| formula | space group | method | calculated band gap by DD-RSH-CAM [eV] |
|---|---|---|---|
| Bi2Hg5Si4F36 | P-3 | DD-RSH-CAM | 7.88 |